{"formula": "CIPS (CuInP2S6)", "sg": "No. 9", "xc": "r²SCAN", "volume per atom [Å^3/atom]": 22}